First-principles data

compound, space group, functional, remark, net moment [μB per atom]
AsBaKPt, Pnma, r²SCAN+rVV10, -, 0.00
Ra₂SrTe₆, I422, r²SCAN+rVV10, -, 0.00
F₄ORbTa, Immm, r²SCAN+rVV10, -, 0.00
RbCaBi, P4/nmm, DFT-PBE, -, 0.00
CuHS, P2₁3, HSEsol, -, 0.00
NpPt15Al4, Cmmm, DFT-r2SCAN, -, 0.00
CdP₂Si, I-42d, r²SCAN+rVV10, -, 0.00
As₂Be₃Ca₂Si, P6₃/mmc, DFT-r2SCAN, -, 0.00
ordered CdAuI₂.₅Br₀.₅, F222, DFT-PBE, -, 0.00
β-CK₂O₃, -, DFT-r2SCAN, -, 0.00
ClCoS, P6₃mc, r²SCAN+rVV10, -, 0.00
KNi2AlO6, R-3, r²SCAN+rVV10, -, 0.00
FeIrS₄, P2₁/c, DFT-r2SCAN, the magnetic order is undecided, 0.07
B₂NiS₂, P3m1, DFT-PBE, -, 0.00
AlH₄LiO₄, Pm, r²SCAN+rVV10, -, 0.00
NiTeO₃·H₂O, Cc, r²SCAN+U, -, 0.00